Computed values

Within GGA-PBEsol, tetragonal ordered Ge₀.₉Si₀.₁ (I-4m2, no. 119) (remark: doubtful: the gap is so narrow that the bands may be inverted) is found to have a harmonic mean of the directional hole effective masses of 0.040 m₀. Mg2STe (P4/mmm) (at 2 GPa) was studied in GGA-PBEsol (remark: doubtful), where its harmonic mean of the directional hole effective masses equals 0.353 m₀. cubic NaPbI₃ (Pm-3m, no. 221) was studied in WC, where its harmonic mean of the directional hole effective masses equals 0.128 m₀. Within GLLB-SC, Mg2GeO4 (Fd-3m) (+2% biaxial strain in the (110) plane, other dimensions held) (remark: doubtful) is found to have a harmonic mean of the directional hole effective masses of 1.217 m₀. wurtzite-stannite silver zinc tin sulfide was studied in GGA-PBE, where its harmonic mean of the directional hole effective masses equals 0.290 m₀. Within GGA-PBE, LaBiAl2O6 (R32) (remark: doubtful) is found to have a harmonic mean of the directional hole effective masses of 1.380 m₀. Within mBJ, elpasolite Cs₂KInF₆ (sheared by +1.5% between the [110] and [001] axes) (remark: doubtful: the k-points may have missed a band edge, or a crossing of bands) is found to have a harmonic mean of the directional hole effective masses of 4.239 m₀. trigonal In₃GaTe₂Se₂ (P3m1, no. 156) (+1% uniaxial strain parallel to [1-100]) was studied in r2SCAN+D3(BJ), where its harmonic mean of the directional hole effective masses equals 0.181 m₀, its strain energy equals 0.556 meV atom⁻¹ and its σ_uniaxial (tensile > 0) equals 0.593 GPa. Within r²SCAN, MgHgIn4S8 (F-43m) (+4.5% biaxial strain in the (110) plane) is found to have a harmonic mean of the directional hole effective masses of 0.926 m₀, a strain energy of 34.77 meV atom⁻¹ and a mean in-plane normal stress in the tension-positive convention of 5.176 GPa. BaTeO4 (F-43m) was studied in GGA-PBEsol (remark: doubtful), where its harmonic mean of the directional hole effective masses equals 2.165 m₀. Within DFT-LDA, tetragonal germanium(IV) sulfide (I-42d, no. 122) ((110) biaxial strain, ε = -0.5%) is found to have a harmonic mean of the directional hole effective masses of 0.510 m₀, a strain energy of 0.203 meV atom⁻¹ and a mean in-plane normal stress in the tension-positive convention of -0.301 GPa. Within DFT-LDA, Zr3GeO8 (P2/m) is found to have a harmonic mean of the directional hole effective masses of 1.964 m₀. Within r²SCAN, monoclinic tetrabromosilane (SiBr₄) (P2₁/c, no. 14) (at 1 GPa) (remark: doubtful) is found to have a harmonic mean of the directional hole effective masses of 2.969 m₀. orthorhombic ordered Hf₀.₇₅Zr₀.₂₅O₂ (Pmm2, no. 25) (+0.5% uniaxial strain parallel to [001]) was studied in DFT-LDA (remark: doubtful), where its harmonic mean of the directional hole effective masses equals 1.191 m₀. Within GGA-PBE, galena (lead(II) sulfide) (Fm-3m, no. 225) (uniaxial strain ∥ [001]: +2.4%, transverse dimensions constant) is found to have a harmonic mean of the directional hole effective masses of 0.122 m₀. In the lab, unstrained PbS (Fm-3m) shows a hole mass of 0.1 m_e. rhombohedral ordered Ge₀.₇₅Si₀.₂₅ (R3m, no. 160) ((10-10) biaxial strain, ε = -3%) was studied in r²SCAN, where its harmonic mean of the directional hole effective masses equals 0.123 m₀, its strain energy equals 23.70 meV atom⁻¹ and its mean in-plane normal stress in the tension-positive convention equals -5.979 GPa.